Calculated properties

Compound & Space group & Functional & Result \\
\hline
Na2NiScO4 & P-1 & r2SCAN & modulus of rigidity (G) 78 GPa; modulus of elasticity 191 GPa \\
Ca3LaHfTa3O14 & R-3m & HSE06 & theoretical band gap 4.29 eV \\
La2FeTe4 & I-4m2 & r2SCAN+rVV10 & highest magnetic moment on any atom 3.32 μ_B; μ_0M_s 0.00 T; unsigned degree of spin polarisation at E_F 0.00 %; energy gain of the FM state over the most stable alternative spin configuration -43 meV per magnetic atom \\
Fe6CoPt2(105) surface & I4/mmm & r2SCAN & surface energy per unit area 2.20 J m⁻² \\
La4Fe6O15 & Cm & HSE06 & E_f -2.49 eV/atom \\
ScCuSi(21-31) surface & P-62m & r2SCAN & surface energy per unit area 1.75 J m⁻² \\
PdPb2Se & R-3m & r2SCAN+rVV10 & mass density 10.11 g/cc; energy relative to competing phases 202 meV per atom; cohesive energy of the solid 3.62 eV/atom; electronic density of states at the Fermi level N(E_F) 0.34 per eV per atom \\
ScVN2 & Fd-3m & PBEsol+DMFT at 600 K & minimum of the magnetic-ion character at the VBM and at the CBM (DMFT, 0 if gapless or if the gap is set by a wide band) 0.00 % \\